Simulation summary

Crystal	Space group	Case	Theory	Result
Ru2TaTi	P4/mmm	+1% uniaxial strain along [001], other dimensions held	PBE	average DOS within approximately ±0.2 eV of the Fermi level 0.848 states/eV per atom; Fermi velocity averaged over the Fermi surface 2.992 10⁵ m/s; strain energy Es 1.428 meV/atom; stress along the uniaxial loading direction (positive for tension) 2.722 GPa
HfVSi2	Pmmm	-	LDA	average DOS within approximately ±0.2 eV of the Fermi level 0.713 states/eV per atom; Fermi velocity averaged over the Fermi surface 3.900 10⁵ m/s; modulus of rigidity (Hill average) 59.48 GPa; modulus of elasticity (Hill average) 158.6 GPa; Poisson's ratio νH in the Hill approximation 0.333; vL (polycrystal) 5.387 km s⁻¹
ordered ReS1.5Te0.5	P3m1	on the lattice of W2S3Te	PBE+D3(BJ)	average DOS within approximately ±0.2 eV of the Fermi level 0.707 states/eV per atom; DOS spin polarization near EF 16.72 %; maximum local spin moment 0.444 Bohr magnetons
Al2Ru3Nb	P-3m1	-	PBE+SOC	average DOS within approximately ±0.2 eV of the Fermi level 0.459 states/eV per atom
Nb3Hf3Si2	R32	-	LDA	average DOS within approximately ±0.2 eV of the Fermi level 1.236 states/eV per atom
B2 TlMg	-	-	PBEsol	average DOS within approximately ±0.2 eV of the Fermi level 0.378 states/eV per atom; Fermi velocity averaged over the Fermi surface 13.16 10⁵ m/s
PtNiCoFe	P4/mmm	-	PBEsol	average DOS within approximately ±0.2 eV of the Fermi level 0.827 states/eV per atom; DOS spin polarization near EF -58.53 %; maximum local spin moment 2.830 Bohr magnetons
GaZr2	I4/mcm	-	PBE	average DOS within approximately ±0.2 eV of the Fermi level 0.990 states/eV per atom
MoTiHf2Si4	Pmmm	-	SCAN	average DOS within approximately ±0.2 eV of the Fermi level 0.527 states/eV per atom
tin carbide (SnC)	P3m1	-	PBEsol	average DOS within approximately ±0.2 eV of the Fermi level 0.112 states/eV per atom
CsCl-type ZnAg	-	-2.25% biaxial strain in the (001) plane, other dimensions held	PBEsol	average DOS within approximately ±0.2 eV of the Fermi level 0.235 states/eV per atom; Fermi velocity averaged over the Fermi surface 14.87 10⁵ m/s; average in-plane stress (σxx + σyy)/2 (tensile > 0) -6.118 GPa
ZnCu3NiCo3	P-6m2	-	LDA	average DOS within approximately ±0.2 eV of the Fermi level 0.765 states/eV per atom; DOS spin polarization near EF -53.26 %; maximum local spin moment 1.510 Bohr magnetons